DFT results

## UBiTe in P4/nmm
PBEsol+SOC results
mean density of states in a window of roughly ±0.2 eV centred on E_F: 1.793 states/eV per atom
largest on-site spin moment: 2.090 μB
maximum absolute local orbital moment: 3.198 μB

## Cu2TiTe3 in P2_1/m, 2D slab, 1 monolayer
r2SCAN+D3(BJ) results
mean density of states in a window of roughly ±0.2 eV centred on E_F: 0.195 states/eV per atom

## ordered W0.5Mo0.5Ge0.5Si1.5 in P4mm, tin substituting for silicon (SnSi) (next to 4 Ge, 1 Mo, 1 Si and 4 W), 1 out of 12
DFT (LDA) results
mean density of states in a window of roughly ±0.4 eV centred on E_F: 0.182 states/eV per atom

## PdAuSnBi in P3m1
HISS results
mean density of states in a window of roughly ±0.4 eV centred on E_F: 0.354 states/eV per atom

## (11-20)-oriented Zr2Ni3Sn2 surface in R3m, 8.7 Å slab
HISS results
theoretical band gap E_g: 0.00 eV

## ScRh2Si in I4/mmm, neutral Sc-on-Rh antisite, 32-atom cell, from the pure elements
SCAN+rVV10 results
remark: doubtful: it includes the strain energy of another functional's geometry
E_f: 1.70 eV

## PdAu2Al6 in Immm, (100) surface, 8.5 Å film
PET-OMat-S (machine-learned potential) results
specific surface energy: 1.13 J m⁻²

## KPO2H2 in C2/c, silicon substituting for phosphorus (SiP), 1 out of 4
DFT-HSE06 results
unit cell dimension a: 7.398 angstrom
length of lattice vector b: 7.522 angstrom
unit-cell edge length c: 7.283 angstrom
mean dopant-site bond length (CN = 4): 1.555 angstrom
lattice volume change on a per-atom basis: 1.287 %

## (110)-oriented Cs2Ni3S4 surface in Fmmm, 7.6 Å slab
DFT-PBEsol results
specific surface energy: 0.81 J m⁻²

## Mn3Au4 in I4/mmm, Ti substituting for Mn (14-fold site), 1 in 15
PET-OMat-S (machine-learned potential) results
remark: not the ground state
ΔE_sub: -0.99 eV

## CsK2HSe2O8 in Cm
DFT-HSE06 results
enthalpy of formation: -1.28 eV/atom

## HfIrGe in Pnma, neutral iridium self-interstitial (Ir_i), 24-atom supercell, referenced to the pure elements
DFT-PBEsol results
E_f: 4.36 eV

## Zr3Ni4Bi2Sb2 in Fmm2
DFT-r2SCAN results
unit cell dimension a: 8.655 angstrom
length of lattice vector b: 8.656 angstrom
unit-cell edge length c: 12.20 angstrom

## ReSSe in I-4m2, neutral vacant rhenium site (VRe), 24-atom supercell, referenced to the pure elements
DFT-r2SCAN results
E_f: 3.21 eV

## LiPdH in P4/mmm, (110) surface, 9.7 Å film
DFT-r2SCAN results
remark: doubtful
E_vac − E_F: 3.08 eV

## CsGaP in Immm, neutral H interstitial, 30-atom cell
DFT-r2SCAN results
maximum atomic displacement in the host lattice: 0.319 angstrom

## MgZrO3 in R-3
DD-RSH-CAM results
theoretical largest energy gap near the Fermi level: 7.852 eV
theoretical ε(lowest unoccupied) − ε(highest occupied): 7.852 eV

## ordered In0.375Ga0.5Al0.125N in R3m, neutral vacant gallium site (VGa) (site 2 of 4), 48 atoms/cell
DFT-PBEsol results
theoretical ε(lowest unoccupied) − ε(highest occupied): 0.000 eV

## ordered In0.875Al0.125P0.25Sb0.75 in Pm, tin substituting for phosphorus (SnP) (next to 4 In), 1 out of 4
r2SCAN+rVV10 results
ΔE_sub: 0.78 eV

## VPt2S4Te2 in C2/m
HSE06+D3(BJ) results
remark: doubtful
mean density of states in a window of roughly ±0.2 eV centred on E_F: 0.202 states/eV per atom
spin polarisation of the electronic states near the Fermi level: 21.41 %

## Ca6Cu14MgZn2Ag in R3m
r2SCAN+rVV10 results
mean density of states in a window of roughly ±0.4 eV centred on E_F: 0.448 states/eV per atom

## (110)-oriented TiPdNiSn surface in F-43m, 8.8 Å slab
r2SCAN+rVV10 results
E_vac − E_F: 4.51 eV

## PbSbO2I in Cmcm
DFT-HSE06 results
G_H: 23.44 GPa
Young's modulus E in the Hill approximation: 59.80 GPa
Poisson's ratio (Voigt–Reuss–Hill average): 0.276
polycrystalline longitudinal sound velocity: 3.218 km s⁻¹
transverse elastic wave velocity in the polycrystal: 1.791 km s⁻¹
Debye temperature from elastic wave velocities: 211.4 K

## (11-20)-oriented ordered ZnW0.5Mo0.5N2 surface in P-6m2, 7.2 Å slab
TM results
remark: doubtful
E_vac − E_F: 4.06 eV